Computed values

- Ti$_2$NbMoS$_8$ [No. 25], under uniaxial strain of -2% in the [100] direction: r2SCAN+rVV10 density of states within about 0.4 eV of the Fermi level 0.368 states/eV per atom, energy relative to the unstrained cell 4.449 meV/atom, uniaxial stress, positive in tension -3.583 GPa
- NbCu$_3$Al$_8$ [No. 21], pressure: 12 GPa: LAK density of states within about 0.4 eV of the Fermi level 0.283 states/eV per atom
- Fe$_3$Ru$_2$Pt$_4$Ni$_3$ [No. 10]: EV93 (remark: not the ground state) density of states within about 0.4 eV of the Fermi level 1.026 states/eV per atom, spin polarisation near the Fermi level 3.08 %, largest spin moment on one atom 3.033 μB
- MgZrNi$_2$ [No. 225]: vdW-DF2 density of states within about 0.4 eV of the Fermi level 0.732 states/eV per atom
- CoNi2Ag3Al6 [Pm]: hybrid DFT (HSE06) density of states within about 0.4 eV of the Fermi level 0.203 states/eV per atom, spin polarisation near the Fermi level -14.70 %, largest spin moment on one atom 1.528 μB
- LiZrPdAl [No. 131]: rMS-RPBEl density of states within about 0.4 eV of the Fermi level 0.448 states/eV per atom, energy relative to the F-43m order 146.0 meV/atom
- WS$_3$ [No. 2]: rVV10 density of states within about 0.4 eV of the Fermi level 0.288 states/eV per atom
- Mo3ReS6Te2 [Imm2], +0.75% biaxial strain in the (010) plane: r2SCAN+D3(BJ) density of states within about 0.4 eV of the Fermi level 0.297 states/eV per atom, energy relative to the unstrained cell 1.281 meV/atom, mean in-plane stress, positive in tension 1.478 GPa
- Mn$_3$Al$_5$ [No. 65]: BEEF-vdW density of states within about 0.4 eV of the Fermi level 0.524 states/eV per atom, largest spin moment on one atom 2.478 μB
- Ta$_4$VW [No. 99]: DFT (r2SCAN) density of states within about 0.4 eV of the Fermi level 1.182 states/eV per atom
- V$_2$TiReS$_8$ [No. 25], Pmm2 ordered phase, 57% dissimilar pairs: HSE06+D3(BJ) density of states within about 0.4 eV of the Fermi level 0.088 states/eV per atom, spin polarisation near the Fermi level 45.56 %, largest spin moment on one atom 1.001 μB
- NbPdSi [No. 62], under biaxial strain of +1.2% in the (010) plane: HSEsol+SOC density of states within about 0.4 eV of the Fermi level 0.430 states/eV per atom
- SrAs$_4$O$_6$Br$_2$ [No. 139]: BEEF-vdW density of states within about 0.4 eV of the Fermi level 0.125 states/eV per atom
- Ba2SrCu3As3 [R32], +1% uniaxial strain along [11-20]: optB88-vdW density of states within about 0.4 eV of the Fermi level 0.271 states/eV per atom
- Ag3AuIn8 [Ibam]: HSE12 density of states within about 0.4 eV of the Fermi level 0.301 states/eV per atom
- Ag$_2$PF$_8$ [No. 12]: rev-vdW-DF2 density of states within about 0.4 eV of the Fermi level 0.246 states/eV per atom
- ZrTi$_6$C$_2$N$_5$ [No. 8], under uniaxial strain of -2% in the [010] direction: DFT (PBEsol) density of states within about 0.4 eV of the Fermi level 0.334 states/eV per atom, energy relative to the unstrained cell 7.598 meV/atom, uniaxial stress, positive in tension -12.89 GPa
- BaCaLi2Bi4 [Imma]: DFT (r2SCAN) (remark: doubtful) density of states within about 0.4 eV of the Fermi level 0.602 states/eV per atom
- Sn4CdTe5 [P-6m2]: TASK density of states within about 0.4 eV of the Fermi level 0.077 states/eV per atom
- TiPdGe [No. 62], under biaxial strain of -1.5% in the (100) plane, other dimensions fixed: DFT (r2SCAN) density of states within about 0.4 eV of the Fermi level 0.378 states/eV per atom, energy relative to the unstrained cell 9.487 meV/atom, mean in-plane stress, positive in tension -6.553 GPa
- Nb$_2$MnIr$_3$ [No. 65], 120° spin spiral: DFT-LDA density of states within about 0.4 eV of the Fermi level 0.706 states/eV per atom, largest spin moment on one atom 0.293 μB
- IrPtRh4Ni2Al8 [Imm2], -3% uniaxial strain along [001]: DFT (PBEsol) density of states within about 0.4 eV of the Fermi level 0.440 states/eV per atom, energy relative to the unstrained cell 4.413 meV/atom, uniaxial stress, positive in tension 0.526 GPa
- AgAu$_7$CuSn$_2$ [No. 8], under uniaxial strain of -2.25% in the [100] direction: DFT (r2SCAN) density of states within about 0.4 eV of the Fermi level 0.299 states/eV per atom, energy relative to the unstrained cell 0.959 meV/atom, uniaxial stress, positive in tension -0.765 GPa
- CoPt2Pd5 [I4/mmm], no spin: rSCAN density of states within about 0.4 eV of the Fermi level 1.796 states/eV per atom